Computed values

[DFT (r2SCAN)] IrSe2F (space group C2/m): modulus of rigidity (G) = 37.8 GPa, modulus of elasticity = 97.8 GPa, Poisson's ratio ν = 0.29, mass per unit volume = 8.16 g/cm3, K = 78.2 GPa, elastic anisotropy (universal index) = 1.7